Computed values

crystal, space group, functional, flat-lens zone efficiency at λ = 365 nm [%]
monoclinic Bi2Ca2O12Ta2Ti, Pc, "Meep, on r2SCAN with the gap of HSE06", 83
monoclinic HfO4Ti, P2/c, "Meep, on r2SCAN with the gap of HSE06", 78